crystal & system & theory & remark & ¹⁷O quadrupole coupling C_Q (eQV_zz/h) [MHz] \\
\hline
amorphous InGaZnO4 & O atom (bonded to 1 In, 1 Ga and 1 Zn at 1.79 to 2.16 Å), defect-free, quenched sample 5 & LAK on r²SCAN geometries & such values missed their lab check; a learned potential made the glass & 4.50 \\